## Ta4B3Sn in P63/mmc, neutral B vacancy (site 2 of 2), 48-atom cell, from the pure elements
PBEsol results
formation energy: 2.36 eV

## HfSnPtSe6 in Cm, neutral H interstitial, 27-atom cell, from the pure elements
r2SCAN+rVV10 results
formation energy: 0.98 eV

## Cs1 Cu4 Se3 in P4/mmm, neutral vacant Se site (Va(Se)) (4-fold site), 32-atom cell, μ_i = μ_i(pure element)
rev-vdW-DF2 results
remark: doubtful: it includes the strain energy of another functional's geometry
formation energy: 2.19 eV

## Ga1 Nb3 Ru4 in R-3m, neutral vacant Nb site (Va(Nb)) (14-fold site), 32-atom cell, μ_i = μ_i(pure element)
optPBE-vdW results
remark: doubtful: it includes the strain energy of another functional's geometry
formation energy: 0.86 eV

## antiperovskite Rb3AuO in Pm-3m, neutral O vacancy, 40-atom cell, from the pure elements
r²SCAN results
remark: doubtful
formation energy: 2.78 eV

## F1 O2 Ta1 in Imma, neutral vacant Ta site (Va(Ta)), 32-atom cell, μ_i = μ_i(pure element)
PBEsol results
remark: doubtful: the cell isn't fully relaxed
formation energy: 15.44 eV

## Ir2 V1 W1 in P4/mmm, neutral interstitial H atom (H(i)), 32-atom cell, μ_i = μ_i(pure element)
r²SCAN results
formation energy: 0.14 eV

## In1 Ir2 Si1 Sr2 in P4mm, neutral vacant Sr site (Va(Sr)) (9-fold site), 24-atom cell, μ_i = μ_i(pure element)
rev-vdW-DF2 results
remark: doubtful: it includes the strain energy of another functional's geometry
formation energy: 1.68 eV

## Al3 As4 In3 Sb2 in Cm, neutral vacant Sb site (Va(Sb)) (next to 4 Al), 36-atom cell, μ_i = μ_i(pure element)
PBEsol results
remark: doubtful
formation energy: 2.88 eV

## As2 In4 P1 Sb1 in P-42m, neutral In antisite on the P site (In(P)), 32-atom cell, μ_i = μ_i(pure element)
HSE06 results
remark: doubtful: it includes the strain energy of another functional's geometry
formation energy: 2.22 eV

## Fe5GaP in P4/mmm, neutral Fe-on-P antisite, 28-atom cell, from the pure elements
PBEsol results
formation energy: 3.19 eV

## Ir2 Si2 Sr1 in I4/mmm, neutral interstitial N atom (N(i)), 25-atom cell, μ_i = μ_i(pure element)
mBEEF results
remark: doubtful: it includes the strain energy of another functional's geometry
formation energy: -1.87 eV

## Al2 C2 N1 Ti5 in R-3m, neutral vacant N site (Va(N)), 40-atom cell, μ_i = μ_i(pure element)
HSE06 results
remark: doubtful: it includes the strain energy of another functional's geometry
formation energy: 4.77 eV

## As1 Ga2 P1 in Pmc21, neutral vacant Ga site (Va(Ga)) (site 3 of 4), 32-atom cell, μ_i = μ_i(pure element)
PBEsol results
formation energy: 3.28 eV

## Mg4 Sr3 Y1 in P4/mmm, neutral Sr antisite on the Y site (Sr(Y)), 32-atom cell, μ_i = μ_i(pure element)
SevenNet-0 (machine-learned potential) results
formation energy: 0.11 eV

## Ag4 Ti3 in I4/mmm, neutral vacant Ag site (Va(Ag)) (next to 8 Ag and 6 Ti), in the silver-rich limit, using a cell of 35 atoms
r²SCAN results
formation energy: 1.23 eV

## V in Pm-3n, neutral V vacancy (12-fold site), 32-atom cell, from the pure elements
LDA results
remark: doubtful: it includes the strain energy of another functional's geometry
formation energy: 2.84 eV

## Heusler ZrAu2In, neutral Zr antisite on the In site (Zr(In)), 32-atom cell, μ_i = μ_i(pure element)
r²SCAN results
formation energy: 0.03 eV

## Al1 Cu2 Pt1 in I-4m2, neutral Cu antisite on the Pt site (Cu(Pt)), 32-atom cell, μ_i = μ_i(pure element)
PET-OMAD-S (machine-learned potential) results
formation energy: 1.23 eV

## Ba3 Bi1 Fe2 O9 in P-3m1, neutral vacant Ba site (Va(Ba)) (site 1 of 2), 30-atom cell, μ_i = μ_i(pure element)
HSE06 results
remark: doubtful: it includes the strain energy of another functional's geometry
formation energy: 11.73 eV

## Ag2H2OFI in P21, neutral Ag vacancy (7-fold site), 28-atom cell, from the pure elements
r²SCAN results
formation energy: 1.23 eV

## Ga5 In1 P6 in Pm, neutral interstitial Li atom (Li(i)), 24-atom cell, μ_i = μ_i(pure element)
vdW-DF-C09 results
remark: doubtful: it includes the strain energy of another functional's geometry
formation energy: 0.66 eV

## As4 Ga7 N1 P2 in P1, neutral vacant Ga site (Va(Ga)) (site 4 of 7), 28-atom cell, μ_i = μ_i(pure element)
r²SCAN results
formation energy: 3.70 eV

## Cu2 Mg1 O4 in Imma, neutral vacant Cu site (Va(Cu)) (4-fold site), 28-atom cell, μ_i = μ_i(pure element)
r²SCAN results
remark: doubtful
formation energy: 4.17 eV

## Co5 Ge4 Ni2 in P3m1, neutral vacant Ni site (Va(Ni)) (14-fold site), 33-atom cell, μ_i = μ_i(pure element)
PBEsol results
formation energy: 1.15 eV

## C1 Ge2 Si1 in Pm, neutral C self-interstitial (C(i)), 24-atom cell, μ_i = μ_i(pure element)
LDA results
remark: doubtful: it includes the strain energy of another functional's geometry
formation energy: 2.57 eV

## Hf2 S2 Se4 Ta1 in P3m1, neutral Se antisite on the S site (Se(S)) (next to 3 Ta), 36-atom cell, μ_i = μ_i(pure element)
HSE06+D3(BJ) results
remark: doubtful: it includes the strain energy of another functional's geometry
formation energy: 0.31 eV

## Al2 In1 P1 Sb2 in P3m1, neutral vacant P site (Va(P)), 54-atom cell, μ_i = μ_i(pure element)
PET-OMat-S (machine-learned potential) results
formation energy: 1.49 eV

## Ta2W2S3Se5 in Pm, neutral W vacancy (next to 1 S and 5 Se), 24-atom cell, from the pure elements
rVV10 results
formation energy: 3.93 eV

## Hf1 N4 Ti2 Zr1 in R-3m, neutral vacant N site (Va(N)) (next to 3 Ti and 3 Zr), 32-atom cell, μ_i = μ_i(pure element)
HSE06 results
remark: doubtful: it includes the strain energy of another functional's geometry
formation energy: 2.91 eV

## Pt1 Te2 Ti6 in P-62m, neutral vacant Te site (Va(Te)), 27-atom cell, μ_i = μ_i(pure element)
PET-MAD-S 1.6 (machine-learned potential) results
formation energy: 3.76 eV

## Ag6 Ga8 In1 in R-3, neutral Ga antisite on the Ag site (Ga(Ag)), 30-atom cell, μ_i = μ_i(pure element)
r2SCAN+rVV10 results
remark: doubtful: it includes the strain energy of another functional's geometry
formation energy: 0.29 eV